orthorhombic Ta₂HfSb in Cmcm
functional: r2SCAN
interband ε2 at 0.5 eV: 57
interband ε2 at 0.75 eV: 45
interband ε2 at 1 eV: 38
interband ε2 at 1.25 eV: 31
interband ε2 at 1.5 eV: 27
interband ε2 at 2 eV: 19